Simulation summary

| Compound | Space group | System | observed | Theory | Remark | Result |
|---|---|---|---|---|---|---|
| Cu2ZnSiS4 | Pc | -0.5% uniaxial strain along [100] | - | PBEsol | - | hole conductivity effective mass (directional harmonic mean) 0.665 mₑ; strain energy per atom 0.229 meV/atom; uniaxial stress (tension positive) -0.750 GPa |
| cubic Sr2ScRuO6 (strontium scandium ruthenium oxide) | Fm-3m, no. 225 | - | - | SevenNet-0 (machine-learned potential) | not the ground state | cell volume per atom 13.1 Å3/atom |
| Cs3Cl2Br | P-6m2 | +1.6% uniaxial strain along [0001] | - | LDA | - | strain energy per atom 0.799 meV/atom; uniaxial stress (tension positive) 0.405 GPa |
| ZnSiO$_{3}$ (zinc metasilicate) | #63 | - | ZnSiO3 (amorphous): refractive index 1.65 (at 589 nm) | HSE06 | - | E$_{onset}$ (α = 10 μm⁻¹) 6.342 eV; reflectance (589 nm) 9.078 %; n(589 nm) 1.863; Im(ñ) at 589 nm 0.000; n(193 nm) 2.141; Im(ñ) at 193 nm 0.164 |
| strontium chromium oxide SrCrO$_{2}$ | #123 | - | - | PBEsol+SOC | not the ground state | total magnetic moment per atom 0.73 Bohr magnetons per atom |
| Gd2S3-type yttrium sesquioxide | - | - | - | r2SCAN | - | conduction-band effective mass 0.68 mₑ |
| NaLiScSbS$_{4}$ | #10 | - | - | revTPSS | doubtful: it includes the strain energy of another functional's geometry | heat of formation -1.27 eV per atom |
| NiPtAu2Ag4 | Pm | +3% biaxial strain in the (001) plane | - | r2SCAN | - | lattice parameter along the a axis 5.009 Å; cell parameter along the b axis 2.944 Å; unit-cell edge length c 9.234 Å; volumetric mass density 13.41 g/cc; average nearest-neighbour interatomic distance 2.771 Å; shortest center-to-vertex distance in the Au coordination polyhedron 2.708 Å |
| Sc6WO12 | R-3 | +2% uniaxial strain along [1-100] | - | PBEsol | - | calculated E$_{g}$ 3.15 eV |
| HfSn3S6Se2 | P3m1 | - | - | HSE03 | - | calculated E$_{g}$ 1.01 eV |
| titanium chromium antimonide Ti$_{6}$CrSb$_{2}$ | #38 | - | - | OFR2 | - | calculated E$_{g}$ 0.00 eV |
| HfTiS$_{3}$Se | #8 | under +3.6% shear between [001] and [010] | - | evGW@r2SCAN | - | calculated E$_{g}$ 1.29 eV |
| MoTiCSi | #160 | - | - | r2SCAN | - | volumetric mass density 5.850 g/cc; average nearest-neighbour interatomic distance 2.245 Å; lattice parameter along the a axis 3.074 Å; unit-cell edge length c 19.14 Å; average nearest-neighbor distance at the 3-coordinate Mo site 2.121 Å |
| GeO$_{2}$ (germanium(IV) oxide) | #12 | - | GeO2 (phase not stated): density 4.28 g/cm³ | r2SCAN | - | volumetric mass density 5.908 g/cc; average nearest-neighbour interatomic distance 1.889 Å; lattice parameter along the a axis 13.63 Å; cell parameter along the b axis 2.877 Å; unit-cell edge length c 4.504 Å; conventional unit-cell parameter β 92.98 ° |
| cesium rubidium copper hydride CsRbCu$_{2}$H$_{4}$ | #216 | - | - | r2SCAN | - | conduction-band effective mass 0.24 mₑ |
| Al$_{4}$Te$_{2}$SeS | #160 | - | - | rVV10 | - | cell volume per atom 27.8 Å3/atom |
| Cd$_{3}$Be$_{3}$S$_{2}$Se$_{4}$ | #156 | - | - | M11 | - | calculated smallest direct gap 6.667 eV |
| NaBa2O6At | Fm-3m | -1.2% uniaxial strain along [001] | - | r2SCAN | - | calculated E$_{g}$ 1.61 eV |
| scandium indium nitride Sc$_{5}$In$_{2}$N$_{7}$ | #12 | C2/m ordering, 38% unlike pairs | - | r2SCAN+rVV10 | - | conduction-band effective mass 0.48 mₑ |
| intermetallic Ti$_{3}$Rh$_{4}$Ni | #123 | - | - | PET-OMat-S (machine-learned potential) | - | heat of formation -0.63 eV per atom |
| hafnium antimonide Hf$_{5}$Sb$_{4}$ | #193 | - | - | LDA | - | calculated E$_{g}$ 0.00 eV |
| niobium tungsten cobalt germanide Nb$_{3}$WCo$_{2}$Ge$_{3}$ | #38 | - | - | r2SCAN | doubtful | cell volume per atom 14.8 Å3/atom |
| intermetallic RhCu$_{7}$ | #225 | +2% (001) biaxial strain | - | PBEsol | - | cell volume per atom 11.8 Å3/atom |
| intermetallic Hf$_{3}$Pt$_{2}$NiAl$_{3}$ | #189 | +0.8% axial strain in the [0001] direction | - | r2SCAN | - | lattice parameter along the a axis 7.027 Å; unit-cell edge length c 3.532 Å; volumetric mass density 11.71 g/cc; average nearest-neighbour interatomic distance 2.624 Å; shortest center-to-vertex distance in the Hf coordination polyhedron 2.784 Å; maximum first-shell bond length around hafnium 3.080 Å |